{"compound": "Ru2Co3Al5", "space_group": "P4/mmm, tetragonal", "system": "neutral Co vacancy (V_Co) (14-fold site), 40-site supercell, all Δμ = 0 relative to the elemental phases", "method": "GAM", "remark": "doubtful: it includes the strain energy of another functional's geometry", "E_form [eV]": 2.59}
{"compound": "ZrSn3S7Se", "space_group": "Pm, monoclinic", "system": "neutral S vacancy (V_S) (site 3 of 7), 36-site supercell, all Δμ = 0 relative to the elemental phases", "method": "LDA", "remark": "doubtful: it includes the strain energy of another functional's geometry", "E_form [eV]": 1.50}
{"compound": "Mo3Si4", "space_group": "I4/mmm, tetragonal", "system": "neutral Mo vacancy (V_Mo) (14-fold site), 35-atom host supercell, Si-rich regime", "method": "HSE06", "remark": "doubtful: it includes the strain energy of another functional's geometry", "E_form [eV]": 2.50}
{"compound": "NbVI6", "space_group": "P-31m, trigonal", "system": "neutral interstitial Cu (Cu_i), 24-site supercell, all Δμ = 0 relative to the elemental phases", "method": "r2SCAN+D3(BJ)-ATM", "remark": "doubtful", "E_form [eV]": 0.89}
{"compound": "CdZn4S5", "space_group": "Cm, monoclinic", "system": "neutral S vacancy (V_S) (site 2 of 5), 30-site supercell, all Δμ = 0 relative to the elemental phases", "method": "PET-OMat-S (machine-learned potential)", "E_form [eV]": 3.05}
{"compound": "LaMnGe", "space_group": "P4/nmm, tetragonal", "system": "neutral Mn vacancy (V_Mn), 24-site supercell, all Δμ = 0 relative to the elemental phases", "method": "PBEsol", "E_form [eV]": 0.62}
{"compound": "RbO8", "space_group": "P4/mmm, tetragonal", "system": "neutral interstitial Li (Li_i), 36-atom host supercell, Rb-rich regime", "method": "optB88-vdW", "remark": "doubtful: it includes the strain energy of another functional's geometry", "E_form [eV]": -2.38}
{"compound": "Ca3LaAl8", "space_group": "R3m, rhombohedral", "system": "neutral Ca vacancy (V_Ca) (next to 12 Al, 1 Ca and 3 La), 48-site supercell, all Δμ = 0 relative to the elemental phases", "method": "PET-OMat-S (machine-learned potential)", "E_form [eV]": 1.89}